Simulation summary

Within r2SCAN+SOC, AgInSn₂ in P4/mmm, tetragonal is found to have an energy of formation of 0.13 eV/atom.
ordered Sr₂Sb₀.₂₅As₀.₇₅ in Amm2, orthorhombic was studied in PBEsol, where its energy of formation equals -0.88 eV/atom.
Within AM05, BiIO₂Pb in I4mm, tetragonal is found to have an energy of formation of -1.11 eV/atom.
Mn4C5 in I4/m was studied in HSE06, where its energy of formation equals 1.02 eV/atom.
Within optB86b-vdW, AuBiO₆Sr₂ in C2/m, monoclinic (remark: doubtful: it includes the strain energy of another functional's geometry) is found to have an energy of formation of -1.79 eV/atom.
ordered Cs₂AuSb₀.₅As₀.₅ in Amm2, orthorhombic was studied in PBEsol+D3(BJ), where its energy of formation equals -0.49 eV/atom.
BiCsTe₂ in R3̄m, rhombohedral was studied in PET-OMAD-S (machine-learned potential), where its energy of formation equals -0.61 eV/atom.
Within PBEsol, In2Ga4PSb5 in P3m1 is found to have an energy of formation of -0.10 eV/atom.